DFT results

Compound	System	Method	Remark	Binding energy (positive if bound) relative to 2 free H atoms (Fermi level at mid-gap of 4H-SiC) [eV]	Binding energy (positive if bound) relative to 2 free H atoms (Fermi level at the CBM of 4H-SiC) [eV]
C vacancy with added 2 H near the interface of SiO2 on the polar faces of 4H-SiC	distance from interface 1 3.8 Å, within 4H-SiC, (0001) Si-face in contact with SiO₂	r2SCAN meta-GGA	one site in one model; not checked against measurements	5.10	4.39